Calculated properties

With PBEsol, we obtain for ZnCd₅S₄Te₂ in P1, No. 1 a bulk elastic modulus of 55 GPa.

With PBEsol, we obtain for CaSiF₆ in R3̄, No. 148 a bulk elastic modulus of 10 GPa.

Calculations on CsRb₂I₃ in P3̄m1, No. 164 with PBEsol0 yield a bulk elastic modulus of 11 GPa.

Experimentally, AgInS2 (chalcopyrite, I-42d) has a bulk modulus of 54.1 GPa. With PET-OMAD-S (machine-learned potential), we obtain for AgInS₂ in P3m1, No. 156 a bulk elastic modulus of 71 GPa.